{"formula": "hydroxylated (-111) surface of monoclinic HfO2 with 2.3 terminal OH/nm² and 2.3 bridging OH/nm²", "case": "band of the Hf-O stretch of OH bonded to two Hf (mixed with the bend of OH bonded to two Hf; antisymmetric Hf-O stretch of O bonded to four Hf; the higher in wavenumber of 2 such; one mode per cell) at the reacting site after the step O-HfCl3* + H2O → O-HfCl2(OH)* + HCl (earlier: HfCl4 binds at O-H and loses Cl as HCl), 1.3 nm² cell", "xc": "PBEsol", "remark": "not checked against measurements; the product may have lower forms", "infrared intensity (per cell, field normal to the surface) [km/mol]": 7.3}
{"formula": "gaseous Ru(Me-amd)2(CO)2", "case": "name: dicarbonylbis(N,N'-dimethylacetamidinato)ruthenium", "xc": "G0W0@ωB97X-D3(BJ)//ωB97X-D3(BJ)", "remark": "not checked against measurements", "binding energy of occupied level 7 (counted from the highest, with levels of like energy grouped) [eV]": 11.5, "binding energy of occupied level 8 (counted from the highest, with levels of like energy grouped) [eV]": 11.6, "binding energy of occupied level 9 (counted from the highest, with levels of like energy grouped) [eV]": 11.8, "binding energy of occupied level 10 (counted from the highest, with levels of like energy grouped) [eV]": 13.5, "binding energy of occupied level 11 (counted from the highest, with levels of like energy grouped) [eV]": 13.8, "binding energy of occupied level 12 (counted from the highest, with levels of like energy grouped) [eV]": 14.3}
{"formula": "4H-CSi", "sg": "P63mc", "case": "Ti–N defect pair (Ti_Si–N_i), 4H polytype, charge 0, spin 1/2, on the quasi-cubic site of Si, about Cs symmetry, nucleus: Si with 4 C at 1.85 to 1.89 Å, 2.65 Å from the atom with the most spin, mean of 2 alike", "xc": "DD-PBE0 on HSE06 geometries", "remark": "the isotropic part lacks core polarization", "isotropic ²⁹Si hyperfine coupling a [MHz]": -90.0, "axial ²⁹Si hyperfine coupling b (A∥ = a + 2b) [MHz]": -14.2}
{"formula": "m-O2Zr", "case": "Nb incorporated on the Zr sublattice, charge -1, spin 1, about C1 symmetry, nucleus: Zr with 7 O at 2.05 to 2.29 Å, 3.43 Å from the atom with the most spin", "xc": "HSE06", "remark": "hardly checked against measurements for such a metal; the isotropic part lacks core polarization", "axial ⁹¹Zr hyperfine coupling b (A∥ = a + 2b) [MHz]": 0.18}
{"formula": "an O vacancy in amorphous In-Zn oxide (In:Zn = 1:1)", "case": "162-atom sample no. 4", "xc": "DD-PBE0 + transition-state theory with r2SCAN prefactors", "remark": "a learned potential made the glass; not checked against measurements", "log10 of the defect's diffusivity in cm²/s (at 200 °C, Fermi level at the conduction band minimum, with trapping at charge 0)": -16.7, "log10 of the defect's diffusivity in cm²/s (at 300 °C, Fermi level at the conduction band minimum, with trapping at charge 0)": -14.1}
{"formula": "O vacancy near the interface of SiO2 on Si0.5Ge0.5(001) at its own lattice constant", "case": "0.1 Å into the Si0.5Ge0.5 from interface 1, total charge 0, reaction: Si-Si + H2 → Si-H + H-Si", "xc": "HISS", "remark": "one path at one site in one model; not checked against measurements", "energy of the transition state relative to the neutral site alone and H2 in the gas [eV]": 2.42, "energy of the final state relative to the neutral site alone and H2 in the gas [eV]": 0.41}
{"formula": "amorphous multicomponent oxide with In, Ga and Zn cations in a mole ratio of 2:1:3", "case": "O atom (bonded to 1 In, 1 Ga and 2 Zn; 3.07 Å from the defect) at an O vacancy (charge +2; the missing O was bonded to 2 In and 1 Zn; nearest metals In at 2.3 Å, In at 2.5 Å, Zn at 2.8 Å, Ga at 2.9 Å and Ga at 3.0 Å)", "xc": "r²SCAN", "remark": "not checked against measurements; a learned potential made the glass; without the cell's charged background, about 0.2 eV higher per unit of positive charge; with the core hole its sign may differ", "initial-state O 1s binding-energy shift (relative to its element's mean in the defect-free film) [eV]": 0.77, "initial-state O 1s binding-energy shift (relative to the same atom without the defect) [eV]": 0.20}
{"formula": "Si-Si bond cleavage in SiH2(SiH3)-SiH3 (a cluster model of silicon) by F⁻ in aqueous solution", "case": "2 further explicit waters, etchant at 1 mol/L, associative path", "xc": "PBE0-D3(BJ)/SMD//B3LYP-D4", "remark": "this method missed its lab check; rough, as its top isn't a saddle", "Gibbs energy barrier at 25 °C (largest rise from the reactants or any minimum reached first) [kJ/mol]": 94.9, "log10 of the Eyring rate per bond in s⁻¹ (25 °C, 1 mol/L of etchant)": -3.8}
{"formula": "polar o-HfO2 with 6.25% of the cations replaced by Y and 1.56% of the O sites left vacant as compensation", "case": "(111) film at +1% biaxial strain, one quasi-random Hf30Y2O63 cell", "xc": "r2SCAN+rVV10", "effective coordination number of Y": 6.4}
{"formula": "the reaction Mo(CO)6(g) + 2 SiH3N(CH3)2(g) → MoSi2(s) + 2 CH3NCH2(g) + 6 CO(g) + 4 H2(g)", "xc": "RPBE//rev-vdW-DF2", "remark": "this method missed its lab check, putting depositions too far uphill", "electronic reaction energy [eV]": 5.52, "reaction free energy with each gas at 1 bar (200 °C) [eV]": -0.92, "reaction free energy with each gas at 1 bar (300 °C) [eV]": -2.09, "reaction free energy with each gas at 1 bar (400 °C) [eV]": -3.27}
{"formula": "4H-SiC(11-20)/SiO2 interface structure", "case": "C vacancy (charge +2; 2.2 Å into the 4H-SiC from the interface; nearest its centre are O at 0.3 Å, Si at 1.9 Å and Si at 1.9 Å) in a stack", "xc": "PBEsol on HSE06 geometries", "remark": "atoms' shifts narrowly missed their lab check; one small model of the interface; atoms move off their sites", "initial-state O 1s binding-energy shift caused by the defect (one atom 0.3 Å from the defect's centre) [eV]": 3.09, "initial-state Si 2p binding-energy shift caused by the defect (mean over 2 atoms 1.9 Å from the defect's centre) [eV]": 1.61, "initial-state Si 2p binding-energy shift caused by the defect (one atom 2.0 Å from the defect's centre) [eV]": 1.56, "initial-state Si 2p binding-energy shift caused by the defect (one atom 2.4 Å from the defect's centre) [eV]": 1.60, "initial-state C 1s binding-energy shift caused by the defect (mean over 3 atoms 3.0 Å from the defect's centre, the 3rd highest in value of 3 sorts there) [eV]": 0.94, "initial-state C 1s binding-energy shift caused by the defect (mean over 2 atoms 3.0 Å from the defect's centre, the 2nd highest in value of 3 sorts there) [eV]": 1.03}
{"formula": "amorphous phase of Y2Si2O7", "case": "one triplet O2 molecule, at one cell's lowest site, centred 2.4 Å from the nearest atom of the undisturbed glass, closest contact O to Y 2.65 Å, at rest", "xc": "r2SCAN+rVV10", "remark": "a learned potential made the glass; the search can miss sites where the gas takes an electron or reacts", "Bader charge of the molecule [e]": -0.07, "share of the free molecule's spin that stays on it": 0.96, "bond length in the molecule [Å]": 1.225, "largest displacement of an atom of the glass [Å]": 0.24, "strain energy of the glass [eV]": 0.11}